Zn4SeS3 (P-43m), As on Zn's site, an ordered alloy / DD-RSH-CAM / max. stable charge state q 3 e
cubic ordered Mg0.75Cd0.25Te (P-43m, no. 215), Al-for-Cd substitution, ordered alloy / DD-RSH-CAM (remark: this method missed its lab check) / max. stable charge state q 1 e / lowest stable defect charge state -1 e
As2Se3 (C2/m), interstitial Al / DFT-HSE06 (remark: a charge may not be stable; a lower state may be missing; this method missed its lab check) / max. stable charge state q 3 e
Ga3AlP4 (P-43m), H on P's site, an ordered alloy / DFT-HSE06 / max. stable charge state q 2 e / lowest stable defect charge state -2 e
tetragonal ordered In0.5Al0.5P (P-4m2, no. 115), As-for-In substitution / r2SCAN with HSE06 band edges / max. stable charge state q 2 e
Al7BN8 (Cm), Pt on B's site, an ordered alloy / r2SCAN with HSE06 band edges (remark: a charge may not be stable) / max. stable charge state q 3 e
BN (F-43m), vanadium (V, which isn't a vacancy) on B's site / r2SCAN with HSE06 band edges (remark: this method missed its lab check) / max. stable charge state q 2 e / lowest stable defect charge state -1 e
ordered Hf0.5Zr0.5O2 (P21, no. 4), Ca-for-Hf substitution, ordered alloy / r2SCAN with HSE06 band edges (remark: a further charge may be stable) / max. stable charge state q 0.00 e / lowest stable defect charge state -2 e
F on S's site in free-standing monolayer MoS2 (2H) under 2% biaxial tension / dielectric-dependent range-separated hybrid r2SCAN (remark: a charge is only barely stable) / upper limit of the stable charge-state range 1 e / lowest thermodynamically stable charge state -1 e
rhombohedral LAO, Ta-for-Al substitution / DFT-HSE06 / max. stable charge state q 2 e / lowest stable defect charge state 0.00 e
triclinic ordered GeSe0.75S0.25 (P-1, no. 2), Co interstitial defect, ordered alloy / DFT-HSE06 (remark: a lower state may be missing; a charge may not be stable; this method missed its lab check) / max. stable charge state q 2 e
tetragonal ordered Ga0.5Al0.5Sb (P-4m2, no. 115), Rh-for-Al substitution, ordered alloy / DFT-HSE06 (remark: a lower state may be missing) / max. stable charge state q 1 e
cubic ordered Mg0.25Zn0.75Se (P-43m, no. 215), Nb-for-Mg substitution, ordered alloy / DFT-HSE06 (remark: a charge may not be stable) / max. stable charge state q 3 e
C-type dysprosia, Pt interstitial defect / DD-RSH-CAM (remark: a further charge may be stable; a lower state may be missing; this method missed its lab check) / max. stable charge state q 4 e
InAl3P4 (P-43m), Cd on Al's site, an ordered alloy / DD-RSH-CAM (remark: this method missed its lab check) / max. stable charge state q 1 e / lowest stable defect charge state -1 e
magnesium aluminate spinel (Fd-3m, no. 227), Li interstitial defect / DFT-HSE06 (remark: a lower state may be missing; this method missed its lab check) / max. stable charge state q 1 e / lowest stable defect charge state 0.00 e
cubic ordered In0.75Al0.25As (P-43m, no. 215), Re-for-Al substitution, ordered alloy / DFT-HSE06 (remark: a charge may not be stable) / max. stable charge state q 2 e
zinc-blende ZnS (F-43m, no. 216), Sn-for-Zn substitution / DD-RSH-CAM / max. stable charge state q 2 e / lowest stable defect charge state 0.00 e
ferroelectric lithium niobate, Br-for-O substitution / DD-RSH-CAM (remark: a further charge may be stable; a lower state may be missing; this method missed its lab check) / max. stable charge state q 7 e / lowest stable defect charge state -1 e
rhombohedral BTO (R3m, no. 160), N interstitial defect / DD-RSH-CAM (remark: a lower state may be missing; this method missed its lab check) / max. stable charge state q 5 e / lowest stable defect charge state -1 e
1T-hafnium disulfide, Re-for-Hf substitution / r2SCAN+rVV10 with HSE06 band edges (remark: a charge may not be stable) / max. stable charge state q 2 e / lowest stable defect charge state -3 e
ferroelectric LiTaO3 (R3c), Cd on Li's site / r2SCAN with HSE06 band edges (remark: a further charge may be stable; this method missed its lab check) / max. stable charge state q 1 e / lowest stable defect charge state 0.00 e
Sn on Ge's site in free-standing monolayer GeS (puckered) / dielectric-dependent range-separated hybrid r2SCAN (remark: a charge is only barely stable) / upper limit of the stable charge-state range 0.00 e / lowest thermodynamically stable charge state -1 e
rutile magnesium fluoride, Ir-for-Mg substitution / DFT-HSE06 / max. stable charge state q 2 e